indium sesquioxide (In<sub>2</sub>O<sub>3</sub>) in C2/m, monoclinic (+3% uniaxial strain along [100]) was studied in DFT (PBEsol), where its calculated direct band gap equals 0.685 eV. When unstrained In2O3 (Ia-3) is measured, the band gap is 2.6 eV.

Within HSE06 hybrid DFT, Hg<sub>4</sub>MgS<sub>4</sub>Te in Imm2, orthorhombic is found to have an effective mass of electrons of 0.06 m0.

Within B3PW91, calcium dichloride (CaCl<sub>2</sub>) in Fm-3m, cubic is found to have a calculated bandgap of 6.69 eV. Measurements on CaCl2 (Pnnm) find a band gap of 10.5 eV (single crystal, XPS and quantum yield).

Within SCAN, AlCuNiSr in R3m, rhombohedral is found to have an atomic volume of 20.0 Å3/atom.

Within HSE06 hybrid DFT, Ti6Mn3TlSn2 in Cmmm is found to have an atomic volume of 16.1 Å3/atom.

Ag<sub>2</sub>HgSe<sub>4</sub>Sn in I-42m, tetragonal was studied in HSE06 hybrid DFT, where its reciprocal of the direction-averaged inverse hole effective mass equals 0.150 m0.

Within PBEsol+SOC, cubic BaNbO<sub>3</sub> (at 5 GPa) is found to have a density of states N(E) averaged over approximately E<sub>F</sub> ± 0.2 eV of 0.238 states/eV per atom.

Zr2Nb5 in R-3m was studied in SevenNet-l3i5 (machine-learned potential) (remark: doubtful: it relaxed to a cell whose proportions differ from the given one's by over 8%), where its atomic volume equals 19.7 Å3/atom.

Hg2Zn2SeTe3 in P-4m2 was studied in rSCAN, where its calculated direct band gap equals 0.211 eV.

Within PET-OMat-S (machine-learned potential), Cr<sub>2</sub>La<sub>2</sub>O<sub>3</sub>Se<sub>2</sub> in I4/mmm, tetragonal (on the lattice of La2Cr2O3S2) is found to have a lowest zone-centre optic mode frequency (negative when imaginary) of 67.57 cm^-1.

Ag<sub>2</sub>Ga<sub>2</sub>LaSr in P-3m1, trigonal was studied in HSE12 (remark: doubtful: it relaxed to a cell whose proportions differ from the given one's by over 8%; without LO-TO splitting), where its highest optical phonon frequency at Γ equals 155 cm^-1.

Within DFT (PBEsol), I<sub>4</sub>In<sub>2</sub>Sr in C2/m, monoclinic (at 2 GPa) is found to have a calculated direct band gap of 2.124 eV.

HgTi in P4/nmm, tetragonal was studied in HSE06 hybrid DFT, where its calculated bandgap equals 0.00 eV.

Within DFT (PBEsol), MgAu5As in P4/mmm is found to have a formation energy per atom of -0.15 eV atom⁻¹.

fluorite-type strontium dichloride (+2.4% biaxial strain in the (111) plane, other dimensions held) was studied in HSE06 hybrid DFT, where its calculated bandgap equals 6.29 eV. As measured, unstrained SrCl2 (Fm-3m) has a band gap of 7.5 eV.

Within PET-OMAD-S (machine-learned potential), Cu<sub>4</sub>MgPt in F-43m, cubic is found to have an atomic volume of 12.9 Å3/atom.

Within DFT-LDA, CrMo<sub>3</sub>Ti<sub>2</sub> in R-3m, rhombohedral is found to have a density of states N(E) averaged over approximately E<sub>F</sub> ± 0.4 eV of 0.707 states/eV per atom and an energy of mixing ΔE<sub>mix</sub> (reference states: TiCr<sub>2</sub> and TiMo<sub>2</sub>, both in space group Fd-3m) of 19.93 meV/atom.

Within r2SCAN meta-GGA, B<sub>2</sub>Cu<sub>2</sub>S<sub>3</sub>Se in C2, monoclinic (+2% biaxial strain in the (001) plane) is found to have a first-shell Cu bond distance (max.) of 2.393 Å and a (001) out-of-plane strain of -1.461 %.

CoNiRe<sub>4</sub>Sn<sub>6</sub> in Immm, orthorhombic was studied in revTPSS (remark: doubtful: it includes the strain energy of another functional's geometry), where its energy of mixing ΔE<sub>mix</sub> (reference states: Re<sub>2</sub>CoSn<sub>3</sub> and Re<sub>2</sub>NiSn<sub>3</sub>, both in space group Cmmm) equals -6.411 meV/atom.

F<sub>4</sub>H<sub>2</sub>Hg in C2/m, monoclinic (at 6 GPa) was studied in optB88-vdW, where its atomic volume equals 10.0 Å3/atom.

Within DFT (PBEsol), Ga<sub>2</sub>N<sub>5</sub>PSi<sub>2</sub>Sr<sub>2</sub> in P1, triclinic (remark: without LO-TO splitting) is found to have a highest optical phonon frequency at Γ of 913 cm^-1.

Within DFT (PBEsol), Sn2PbSi in P3m1 (at 3 GPa) (remark: without LO-TO splitting) is found to have a highest optical phonon frequency at Γ of 427 cm^-1.

Within MACE-MPA-0 (machine-learned potential), BaIr2Pd in R3m (remark: without LO-TO splitting) is found to have a highest optical phonon frequency at Γ of 126 cm^-1.

Within DFT (PBEsol), Mo<sub>3</sub>Nb<sub>4</sub>W in P4/mmm, tetragonal is found to have a density of states N(E) averaged over approximately E<sub>F</sub> ± 0.2 eV of 0.628 states/eV per atom, a Hill shear modulus of 86.22 GPa, a Hill-averaged Young's modulus of 230.7 GPa, a C<sub>11</sub> of 408.8 GPa, a C<sub>12</sub> of 151.5 GPa and a C<sub>13</sub> of 151.4 GPa.